{"formula": "Fe_1 on monolayer MoS2", "xc": "GGA-PBEsol", "remark": "the same calculation in r2SCAN+rVV10 missed its lab check on metal adatoms", "ΔE_ads from the free atom (negative = exothermic) [eV]": -2.873}
{"formula": "one adsorbed Mn atom on an Ta(110) substrate", "xc": "RPBE", "remark": "the same calculation in r2SCAN+rVV10 missed its lab check on metal adatoms", "ΔE_ads from the free atom (negative = exothermic) [eV]": -3.034}
{"formula": "a single Cu adatom on Cu(111) with Cr in a quarter of its top layer", "xc": "r2SCAN+rVV10", "remark": "this method missed its lab check on metal adatoms; the added element's arrangement is assumed", "ΔE_ads from the free atom (negative = exothermic) [eV]": -3.360}
{"formula": "adsorbed Mo monomer on clean θ-TaN(0001) (Ta-terminated)", "xc": "rev-vdW-DF2", "remark": "the same calculation in r2SCAN+rVV10 missed its lab check on metal adatoms", "ΔE_ads from the free atom (negative = exothermic) [eV]": -5.676}